Calculated properties

Within r2SCAN, intermetallic Sr2CuZnGa2 in #72 is found to have a V/N of 23.8 A^3/atom. Within r2SCAN+rVV10, HgIn2Se4 (mercury indium selenide) in #82 is found to have an in-plane (ab) electron effective mass of 0.11 m₀ and an electron effective mass along the c axis of 0.16 m₀. NaLi2AsSe4 in I-42m was studied in r2SCAN+rVV10, where its splitting of the top two valence bands equals 0.10 eV. Within r2SCAN, ZrCuSi in Pnma is found to have a formation energy per atom of -0.71 eV/atom.